- Sr3ZnON2 (space group P4/mmm): hybrid DFT (HSE06) magnetic moment 0.00 μB per atom
- Ca2GeS4 (space group Pnma): hybrid DFT (HSE06) magnetic moment 0.00 μB per atom
- Cu2ZnSiTeSe3 (space group P1): r²SCAN+rVV10 magnetic moment 0.00 μB per atom
- CsCu2TaSe4 (space group Ama2): r²SCAN+rVV10 magnetic moment 0.00 μB per atom
- Mg4ZnSe5 (space group R3m): DFT (r2SCAN) magnetic moment 0.00 μB per atom
- Zr4Ir7Ge6 (space group Im-3m): DFT (r2SCAN) magnetic moment 0.00 μB per atom
- Cs2WF7 (space group C2/c): r²SCAN+U (remark: the magnetic order is undecided) magnetic moment 0.10 μB per atom
- Nb36MnSi23 (space group Pmm2): DFT (PBEsol) magnetic moment 0.00 μB per atom